{"compound": "slab model of the tetragonal Hf0.5Zr0.5O2 (101) surface (P42/nmc, free-standing, 6 cation layers)", "system": "(hkl) relative to a 3.6 Å × 3.6 Å × 5.2 Å cell, planes alternately Hf and Zr, adsorbate-free, 2 Sm on Hf sites with 1 V_O per 45 Å² cell, dopants one cation layer below the surface", "method": "r2SCAN+rVV10", "remark": "this method missed its lab check; the doped film is only metastable with the dopants in the middle; includes a rearrangement of a face with the dopants in the middle", "segregation energy from the film's middle (negative if favorable) [eV per Sm]": -0.517}